A neutral native Zn interstitial in LaIr<sub>3</sub>Zn<sub>2</sub> in P6/mmm (vs. pure elements, 36 atoms/cell) was studied in PET-MAD-S 1.6 (machine-learned potential), where its E<sub>form</sub> equals -0.20 eV.